We ran r2SCAN meta-GGA on Zr2Zn3Ga (Fmmm) and found that its shear modulus is 82.8 GPa, its Young's modulus is 201 GPa, its Poisson ratio is 0.22, its density is 7.28 g/cm³, its hydrostatic bulk modulus is 118 GPa and its universal anisotropy index is 0.19. When CH8N4O4S (P-1) is calculated with r2SCAN+rVV10, the shear modulus is 10.3 GPa, the Young's modulus is 26.7 GPa, the Poisson ratio is 0.30, the density is 1.88 g/cm³, the hydrostatic bulk modulus is 16.4 GPa and the universal anisotropy index is 4.8. We ran r2SCAN+rVV10 on C6H5O3PSn (Cc) and found that its shear modulus is 8.9 GPa, its Young's modulus is 21.9 GPa, its Poisson ratio is 0.23, its density is 2.49 g/cm³, its hydrostatic bulk modulus is 10.4 GPa and its universal anisotropy index is 3.4. We ran r2SCAN meta-GGA on Hf3Ni2RhAl3 (P-62m) and found that its shear modulus is 63.8 GPa, its Young's modulus is 169 GPa, its Poisson ratio is 0.32, its density is 9.66 g/cm³, its hydrostatic bulk modulus is 160 GPa and its universal anisotropy index is 2.4.